Computed values

Formula	Case	Method	Remark	Average defect-induced change in the initial-state O 1s binding energy of the same atoms [eV]
amorphous InGaZnO4 with a low mass density of 5.53 g cm⁻³	11 O atoms (those within 4 Å of the defect) at interstitial H (charge -1; as H on metal; nearest metals Zn at 1.6 Å, Zn at 2.0 Å, Zn at 2.6 Å, Ga at 3.1 Å and Ga at 3.2 Å)	r2SCAN	not checked against measurements; a learned potential made the glass; usually not the lowest form at this charge; without the cell's charged background, about 0.2 eV higher per unit of positive charge	-0.21